DFT results

compound	symmetry	functional	energy of formation [eV/atom]	experimental value
orthorhombic ordered In0.5Ga1.5Sn	Cmcm	r²SCAN	0.1	-
orthorhombic Ga5As3S3	Pmm2	r²SCAN	-0.6	-
tetragonal FrY(BH4)4	I4_1/a	r²SCAN	-0.4	-
Cu2MoO5	C2/m	r²SCAN	-1.4	-
rhombohedral FrPaF6	R-3	r²SCAN	-3.8	-
monoclinic Li2Ti6O13	C2/m	r²SCAN	-3.2	-
CsSc(SO4)2	P-3m1	r²SCAN	-2.2	CsSc(SO4)2 (trigonal, anhydrous alum type, P321): formation enthalpy = -619.4 kcal/mol, or -2.238 eV/atom (298 K, solution calorimetry)
tetragonal MoNi6Ga	P4/mmm	r²SCAN	-0.1	-